compound & space group & functional & remark & energy of mixing from MgB2 and CdB2 in the P6/mmm structure [meV/atom] \\
\hline
orthorhombic ordered Mg$_{0.5}$Cd$_{0.5}$B$_2$ & Pmmm & hybrid DFT (HSE06) & doubtful: it includes the strain energy of another functional's geometry & 9.695 \\
hexagonal ordered Mg$_{0.75}$Cd$_{0.25}$B$_2$ & P6/mmm & LAK & doubtful: it includes the strain energy of another functional's geometry & 21.88 \\